DFT results

At the PW91 level, the Co2SbAsS2(001) surface in P2_1 (5.7-Å-thick slab) (remark: doubtful: it includes the strain energy of another functional's geometry) shows a surface energy of 0.73 J/m².
According to PBE, Sn2HfGeN4 in Cm has a cell parameter a of 9.539 angstrom, a b lattice parameter of 5.902 angstrom and a lattice parameter c of 5.344 angstrom.
At the PBEsol level, the (110) surface of In-Bi compound InBi in F-43m (11.8-Å-thick slab) (remark: doubtful: the gap is so narrow that the bands may be crossed or inverted) shows a calculated band gap of 0.03 eV.
At the PBEsol level, an As-on-Si substitution (10-fold site) in cobalt nickel silicide CoNiSi4 in R-3m (substituted fraction x = 1/16) shows a substitutional energy of 1.03 eV.
According to PBE+D3(BJ), a freestanding sheet of Bi3SbTe6 in Cm (2 ML) (remark: doubtful) has an EA of 4.36 eV.
According to CHGNet 0.3.0 (machine-learned potential), the (001) surface of β-MoB in Cmcm (6.1 Å film) has a surface energy of 2.15 J/m².
At the rVV10 level, a freestanding sheet of Sn2AsPCl2 in Pm (3 ML) shows a cleavage energy of 0.47 J/m².
According to LDA, a sheet of SnSb2Te4 in R-3m (1 layer) has an EA of 4.36 eV.